formula & symmetry & case & functional & remark & result \\
\hline
PbO & Pnma & -3% biaxial strain in the (100) plane, other dimensions held & r²SCAN+rVV10 & without LO-TO splitting & maximum zone-center phonon frequency (no LO-TO splitting) 531 1/cm \\
Zn2InN & P63/mmc & - & LDA & - & cell volume per atom 14.5 Å³/atom \\
BeAg2PbSe4 & I-4 & - & r2SCAN & - & lowest optical-branch frequency at the BZ center (negative for an imaginary mode) 26.71 1/cm \\
SnSeS$_{4}$ & #10 & - & rVV10 & - & m$_{e}$* 0.32 mₑ \\